[HSE06 hybrid DFT] rhombohedral CsLiS (space group #166): computed minimum direct band gap = 1.891 eV
[rev-vdW-DF2] Na2GeBr2Cl2 (space group Cmmm), +2% uniaxial strain along [010]: ΔE vs. the undeformed cell = 1.125 meV atom⁻¹, uniaxial tensile stress (negative in compression) = 0.651 GPa
[optB88-vdW] hexagonal AgCuCo2O4 (space group #187): computed minimum direct band gap = 0.554 eV
[DFT (PBEsol)] monoclinic Ni8SnGe (space group #12), on the lattice of Pd8SnGe: density of states within about 0.2 eV of the Fermi energy = 1.702 states/eV per atom, electron spin polarization in an energy window around E_F = -43.06 %, largest local spin magnetic moment μ_spin = 0.311 Bohr magnetons
[MACE-MPA-0+D3(BJ) (machine-learned potential)] monoclinic Zn3NCl2I (space group #6): mean atomic volume = 21.7 Å3/atom
[PET-OMAD-S (machine-learned potential)] W2MoSi (space group P42/mmc): frequency of the lowest Γ-point optical mode (negative values denote imaginary frequencies) = 110.6 cm-1
[SevenNet-l3i5 (machine-learned potential)] cubic LuIrCoIn (space group #216): B_0 = 139 GPa
[DFT (PBEsol)] rutile SnO2 (space group P42/mnm), +2.4% shear strain between [001] and [110] (remark: without LO-TO splitting): highest Γ-point phonon frequency = 733 cm-1 [observed: unstrained SnO2 (rutile, P42/mnm): highest zone-centre phonon = 777 cm⁻¹ (single crystal, B2g mode)]
[PET-OMAD-S (machine-learned potential)] orthorhombic Na3AlP2 (space group #72) (remark: without LO-TO splitting): highest Γ-point phonon frequency = 400 cm-1
[HISS] cubic Fr2BaSrF6 (space group #225), -2% biaxial strain in the (111) plane: frequency of the lowest Γ-point optical mode (negative values denote imaginary frequencies) = -62.03 cm-1
[MACE-MPA-0 (machine-learned potential)] monoclinic CsAlS2 (space group #15): mean atomic volume = 32.3 Å3/atom
[DFT (PBEsol)] orthorhombic IrCu2 (space group #71): Hill-averaged Poisson ratio = 0.363, longitudinal wave speed c_L in a polycrystal = 4.721 km/s, aggregate shear-wave velocity V_S = 2.187 km/s, Debye temperature derived from elastic moduli = 316.4 K
[r2SCAN meta-GGA] trigonal Li3YSc2S3Te3 (space group #157), -1.6% biaxial strain in the (10-10) plane: frequency of the lowest Γ-point optical mode (negative values denote imaginary frequencies) = 66.61 cm-1
[EV93] Li2YScSe2S2 (space group P2/m): ⟨ε_∞⟩ = 6.349, long-wavelength index of refraction (isotropic average) = 2.520
[r2SCAN meta-GGA] Mg2GeSe4 (space group Fd-3m), at 3 GPa: lattice constant a = 10.73 angstrom, crystal density = 4.702 g/cm³, average nearest-neighbour interatomic distance = 2.456 angstrom, shortest Ge–neighbor distance in the first coordination shell = 2.377 angstrom, largest Ge–ligand distance in the first coordination shell = 2.377 angstrom, relative volume change = -4.341 %
[r2SCAN meta-GGA] orthorhombic Ti4AgAl3 (space group #47): heat of formation = -0.31 eV/atom